| formula | space group | theory | remark | mixing enthalpy with respect to Cm Y₄Hf₂As₅P and Cm Y₄Zr₂As₅P [meV/atom] |
|---|---|---|---|---|
| monoclinic ZrHfY₄As₅P | Cm | LDA | doubtful: it includes the strain energy of another functional's geometry | -0.244 |